* NaSrBeF5 (space group C2/c): r²SCAN shifted to the HSE06 gap absorption threshold for vertical transitions at α = 1 μm⁻¹ 8.69 eV, calculated optical absorption onset relative to Eg 0.12 eV, absorption threshold for vertical transitions at α = 10 μm⁻¹ 10.17 eV, coefficient of direct absorption for 589 nm light 0.00 per μm, ideal solar conversion efficiency of a 0.5 micron thick PV cell without phonon-assisted absorption 0.0 %